Within MACE-MPA-0 (machine-learned potential), KCrAs2S7 (C2) is found to have a formation energy of -0.4 eV atom⁻¹.